Computed values

Compound, Symmetry, System, Functional, Remark, Result
Ti₂LaKO₆, C2/m, -, LMBJ, -, harmonic average of the effective mass of holes over crystal directions 1.918 m_0
Zn₂BaP₂, P3̄m1, with the lattice vectors of SrZn₂P₂, GLLB-SC, -, harmonic average of the effective mass of holes over crystal directions 0.241 m_0
ZnCa₂PAs, Cmc2₁, -, r2SCAN, -, harmonic average of the effective mass of holes over crystal directions 0.388 m_0; highest zone-center phonon frequency of the computed cell 285.9 cm^-1
Y₂Se₃ (yttrium(III) selenide), R3̄c, -, r2SCAN, -, harmonic average of the effective mass of holes over crystal directions 0.504 m_0
Sn₂HfGeO₈, Imm2, -, PBEsol, -, harmonic average of the effective mass of holes over crystal directions 1.558 m_0; G_VRH 95.03 GPa; VRH Young's modulus 246.9 GPa; Hill-averaged Poisson ratio 0.299; polycrystalline longitudinal sound velocity 6.706 km s⁻¹
Al₅PAs₃Sb, Imm2, -, AK13, doubtful, harmonic average of the effective mass of holes over crystal directions 0.403 m_0
In₂YNaBr₆, R3, -, PBEsol, doubtful, harmonic average of the effective mass of holes over crystal directions 5.391 m_0
In₂LuRbI₆, R3, -, PBEsol, -, harmonic average of the effective mass of holes over crystal directions 0.680 m_0; G_VRH 2.08 GPa; VRH Young's modulus 5.91 GPa; elastic stiffness coefficient c11 16.41 GPa; elastic stiffness coefficient c12 14.28 GPa
InAl₅Ga₂N₈, Pm, -, r2SCAN, -, harmonic average of the effective mass of holes over crystal directions 0.740 m_0; highest zone-center phonon frequency of the computed cell 758.5 cm^-1; mixing energy relative to GaAl₃N₄ and GaIn₃N₄ in the Pmn21 structure 24.69 meV per atom
Cs₄FrHBr₄, I4/m, -, PBEsol, doubtful, harmonic average of the effective mass of holes over crystal directions 2.324 m_0
Sr₂NF (strontium nitride fluoride), R3̄m, -, PBEsol, doubtful, harmonic average of the effective mass of holes over crystal directions 2.702 m_0
TiZr₂S₃H₃I₃, Cm, -, r2SCAN+D3(BJ)-ATM, -, harmonic average of the effective mass of holes over crystal directions 1.140 m_0
AuSbO4, C2/c, -, r2SCAN, doubtful, harmonic average of the effective mass of holes over crystal directions 3.875 m_0
Mo₃S₂Se₃Te, Cm, -, r2SCAN+D3(BJ), -, harmonic average of the effective mass of holes over crystal directions 0.932 m_0
ScBr₂I, C2/m, -, sX-LDA, -, harmonic average of the effective mass of holes over crystal directions 0.662 m_0
Be₃MgSe₄, P4̄3m, -, r2SCAN, -, harmonic average of the effective mass of holes over crystal directions 0.457 m_0; G_VRH 37.81 GPa; VRH Young's modulus 96.35 GPa; highest zone-center phonon frequency of the computed cell 540.5 cm^-1; mixing energy relative to MgSe and BeSe in the F4̄3m structure 73.26 meV per atom; Hill-averaged Poisson ratio 0.274